DFT results

Within PBE0, Pb$_3$Bi(PO$_4$)$_3$ [Cc, no. 9] (with r2SCAN cell and atomic positions) is found to have a computed minimum direct band gap of 5.84 eV.